| crystal | space group | system | method | remark | total magnetic moment per atom [Bohr magnetons per atom] |
|---|---|---|---|---|---|
| Co4 Fe4 Ni1 Pt1 | Amm2, orthorhombic | - | r²SCAN | - | 1.93 |
| Ba1 F6 Os1(11-20) surface | R-3, rhombohedral | 3.7 Å film | AM05 | - | 0.25 |
| Ba1 Bi1 O6 Rh1 | P312, trigonal | - | GGA-PBEsol | - | 0.22 |
| Co1 Ni3(11-20) surface | R-3m, rhombohedral | 6.1 Å film | HSE | - | 1.11 |
| Co3 Cr2 Fe3 Mn3 Si5 | R3m, rhombohedral | - | OFR2 | doubtful | 0.50 |
| Fe6AlGa | Amm2 | - | v2-sregTM | - | 1.66 |
| F6 K1 Mn1 V1(11-20) surface | P312, trigonal | 5.5 Å film | GGA-PBEsol | - | 0.78 |
| Cu1 F6 Mg1 Na1 | P312, trigonal | - | mBEEF | - | 0.22 |
| As3 Fe2 Ti4 | - | film with its surfaces parallel to the (010) planes, about 11 Å thick ({10-10} on the underlying hexagonal axes) | optPBE-vdW | - | 0.35 |
| Co1 Ni3 Sc4(110) surface | P4/mmm, tetragonal | 11.0 Å film | WC | - | 0.00 |
| K2 O4 Os1 Rb1(100) surface | I-4m2, tetragonal | 12.7 Å film | r²SCAN | - | 0.12 |
| Ni4Ag5 | I4/mmm | - | r²SCAN | - | 0.26 |